First-principles data

| Crystal | Space group | Case | Method | Maximum first-shell C–neighbour separation r_max [Å] | Average transverse strain [%] |
|---|---|---|---|---|---|
| Co2C | Pnnm | -0.8% uniaxial strain along [001] | r²SCAN | 1.889 | 0.258 |